Within ωB97M-V/SMD//B3LYP-D4, the wet-etch step in which HF in water breaks the Si-O bond of the SiO2 cluster model Si(OH)2F-OSi(OH)3 (associative attack at 1 molar etchant, with 6 more water molecules included explicitly) (remark: this method missed its lab check) is found to have a Gibbs energy of the product complex relative to the separated reactants (25 °C) of 12.5 kJ/mol.
Within ωB97M-V/SMD//B3LYP-D4, the aqueous cleavage of the Si-O bond of Si(OSiH3)F2-OSiH3 (a cluster model of SiO2) by H3PO4 (6 further explicit waters, etchant at 1 mol/L, associative path) (remark: this method missed its lab check) is found to have a Gibbs energy of the product complex relative to the separated reactants (25 °C) of 48.3 kJ/mol.
Within DLPNO-CCSD(T)/CBS//B3LYP-D4 plus ωB97M-V/SMD solvation, the cleavage of the Si–Si bond in the Si cluster model Si(OH)3-SiH2F by aqueous HF2⁻ (associative attack at 1 molar etchant, with 3 more water molecules included explicitly) (remark: this method missed its lab check) is found to have a Gibbs energy of the product complex relative to the separated reactants (25 °C) of -116.3 kJ/mol.
the reaction of the F⁻ anion with the silicon nitride model compound Si(OH)3-NHSiH3 to break the Si–N bond under aqueous conditions (associative attack at 1 molar etchant, with 2 more water molecules included explicitly) was studied in LC-ωPBE-D3(BJ)/SMD//B3LYP-D4 (remark: this method missed its lab check), where its Gibbs energy of the product complex relative to the separated reactants (25 °C) equals -4.3 kJ/mol.